Crystal, Case, Theory, Remark, Result
amorphous SiO2 with 4.1 OH per nm², "etch step (*O)2SiF2 + CHF3(g) → (*O)SiF3 + *OCHF2 (CHF3 breaking the Si-O back bond; once the site has reacted with 1 HF), at the Si that starts bonded to F at 1.57, F at 1.58, O at 1.60 and O at 1.61 Å, whose 1.61 Å bond breaks, 1.45 nm² cell", transition-state theory on RPBE//r2SCAN+rVV10, "r2SCAN+rVV10 missed its lab check on barriers; one patch of a glass that a learned potential made; one site of one small amorphous model; the saddle may be that of another motion; the surface is metastable, as it has a lower form", "log10 of the rate of crossing the barrier in s⁻¹ (from the gas at 1 Torr, per free site, 25 °C) -46.4; log10 of the rate of crossing the barrier in s⁻¹ (from the gas at 1 Torr, per free site, 250 °C) -25.9; log10 of the rate of crossing the barrier in s⁻¹ (from the gas at 1 Torr, per free site, 600 °C) -14.8"
W→Al substitution (W in place of Al) at the Σ3 (112)[11̄0] symmetric tilt GB in CsCl-structure IrAl, "solute at the most compressed Al site of the GB, 1 atom per 0.88 nm²", r²SCAN, not checked against measurements, segregation energy from a substitutional site in bulk IrAl (negative if bound) -0.78 eV
amorphous Al2O3 with 7.2 OH per nm², "dicarbonyl(methylcyclopentadienyl)(nitrosyl)molybdenum adsorbed on a full inhibitor layer of bis(dimethylamino)dimethylsilane (bound by SiMe2(NMe2)2 + H* → SiC4H12N* + C2H7N; 1.8 per nm²), less one molecule per cell,, 1.11 nm² cell", transition-state theory on optB88-vdW//r2SCAN+rVV10, not checked against measurements; one patch of a glass that a learned potential made; the slab has a lower form; with estimated vibrations, Arrhenius activation energy of molecular desorption (250 °C) 1.16 eV; log10 of the rate constant of molecular desorption in s⁻¹ (150 °C) 5.3; log10 of the rate constant of molecular desorption in s⁻¹ (250 °C) 8.0; log10 of the rate constant of molecular desorption in s⁻¹ (350 °C) 9.8
amorphous indium gallium oxide with an atomic In:Ga ratio of 2:1, "O atom (bonded to 3 In; 2.68 Å from the defect) at an O vacancy holding one H (charge +1; as H on metal; the missing O was bonded to 3 In and 1 Ga; nearest metals In at 2.1 Å, Ga at 2.1 Å, In at 2.4 Å, In at 2.6 Å and In at 3.3 Å)", LAK on r2SCAN geometries, such values missed their lab check; a learned potential made the glass, quadrupole coupling C_Q of ¹⁷O 4.14 MHz